DFT results

When an O atom (bonded to 2 In and 2 Zn; 3.55 Å from the defect) at interstitial H (charge -1; as H on metal; nearest metals Zn at 1.8 Å, In at 2.0 Å, Zn at 2.1 Å, Ga at 3.1 Å and Ga at 3.4 Å) in melt-quenched amorphous InGaZnO4 (quench rate 3 K/ps) is calculated with r²SCAN (remark: not checked against measurements; a learned potential made the glass; usually not the lowest form at this charge; includes a lasting rearrangement of the glass; without the cell's charged background, about 0.2 eV higher per unit of positive charge; with the core hole its sign may differ), the O 1s binding energy shift in the initial-state approximation, relative to the O mean in the pristine film is -0.23 eV and the initial-state contribution to the O 1s binding energy shift, referenced to the same atom with no defect present is -0.03 eV.